According to optB88-vdW//rev-vdW-DF2, the reaction Si2H6* → 2 SiH3* on Si-terminated IrSi(011) (axes b < a < c) precovered with 7.6 Si per nm² (1.57 nm² cell) (remark: not checked against measurements) has a reaction energy with each species adsorbed separately of -1.06 eV. According to RPBE//rev-vdW-DF2, the reaction Ru(CH3)Cp(CO)2* → Ru(CH3)Cp(CO)* + CO* on Ru(0001) precovered with 1.9 (Cp) per nm² (1.59 nm² cell) (remark: the reactant is unbound in this method, so this means little; the top lies below the separated reactants or products) has an activation energy from the adsorbed reactant of -0.01 eV. At the ωB97M-V//ωB97X-D3(BJ) level, gaseous Co(iPr-amd)2 (name: bis(N,N'-diisopropylacetamidinato)cobalt) (remark: not checked against measurements; the double hybrid and the other functionals disagree; the ion is at best metastable) shows an adiabatic electron affinity EA_ad of -0.13 eV and a VDE of the anion of 0.53 eV. According to RPBE, Ar at a Σ = 7 (321)[1̄11] symmetric tilt boundary in BCC Mo (one solute atom per 0.93 nm²) (remark: only its sign in r2SCAN was checked against measurements) has a free-surface minus interface segregation energy per solute atom (Rice-Wang, negative = embrittling), with the most stable site on either fracture surface of -6.40 eV. According to r2SCAN meta-GGA, manganese interstitial in amorphous HfO₂ (charge +4, Fermi level at mid-gap, mean over cells' lowest sites) (remark: not checked against measurements; a learned potential made the glass; the glass settled further in some cells) has an E_sol vs. bulk Mn of 1.46 eV and a solution energy relative to a free Mn atom of -1.76 eV. According to r2SCAN+rVV10, the band of the bend of OH bonded to Si (mixed with the motion of the slab's own bonds; Si-O stretch of OH bonded to Si; the lower in wavenumber of 2 such; 2 modes per cell) at the reacting site after the step O-HfCl3* + HCOOH → O-HfCl2(O2CH)* + HCl (earlier: HfCl4 binds at O-H and loses Cl as HCl) on hydroxylated α-cristobalite SiO₂(101) (single silanols, 4.9 OH/nm²) (1.6 nm² cell) (remark: the product may have lower forms; less sure, as it couples to atoms that were held) has a contribution of the assigned motion to the band of 64 %. At the HSE06 on r2SCAN geometries level, an O atom (bonded to 4 In at 2.11 to 2.24 Å) in non-crystalline In₂O₃ (defect-free, quenched sample 7) (remark: such values missed their lab check; a learned potential made the glass) shows a ¹⁷O C_Q of -1.44 MHz. At the r2SCAN meta-GGA level, ZrO₂ [P4₂/nmc, no. 137] (tetragonal structure, in tension along [110], other stresses relaxed) (remark: past the first instability in r2SCAN) shows a strain perpendicular to both the pulling direction and [001] at 5% axial extension of -1.2 %, a strain perpendicular to both the pulling direction and [001] at 7.5% axial extension of -1.8 %, a strain perpendicular to both the pulling direction and [001] at 10% axial extension of -2.4 %, a strain perpendicular to both the pulling direction and [001] at 12.5% axial extension of -3.1 %, a strain perpendicular to both the pulling direction and [001] at 15% axial extension of -3.8 % and a strain perpendicular to both the pulling direction and [001] at 17.5% axial extension of -4.4 %.